Calculated properties

Crystal & Space group & Case & Theory & Remark & Result \\
\hline
NiAs-type MnSb & P6$_{3}$/mmc, no. 194 & (10$\bar{1}$0) surface & r2SCAN & - & work function φ 4.6 eV \\
Sb$_{2}$AsSe & Cm, no. 8 & - & r2SCAN+D4 & - & mass density 6.31 g cm⁻³; formation energy ΔE$_{cp}$ relative to the most competing phases 122 meV/atom; density of states at the Fermi level 0.32 per eV per atom \\
Ba6Cd2In & Fmmm & - & r2SCAN & - & magnetization M 0.0 μ_B/atom \\
Co$_{4}$Ti$_{4}$Ge$_{7}$ & I4/mmm, no. 139 & - & PBEsol & - & bulk modulus B 175 GPa \\
YLiI$_{4}$ & P2/m, no. 10 & - & r2SCAN+D4 & - & shear modulus μ 7 GPa; Young's modulus (Y) 17 GPa \\
GaLi$_{5}$Ge$_{2}$O$_{8}$ & Cc, no. 9 & - & HSE06 & - & atomic volume 11 A^3/atom \\
YCo6P4 & P-6m2 & (11-21) surface & r2SCAN & - & surface formation energy 1.7 J m-2 \\
AlCuTeS & I2$_{1}$2$_{1}$2$_{1}$, no. 24 & (011) surface, against: CdTe & r2SCAN+rVV10 & from the mean of two faces 0.6 eV apart & ionization potential (semilocal DFT) 5.32 eV; electron affinity χ from a semilocal functional 4.17 eV \\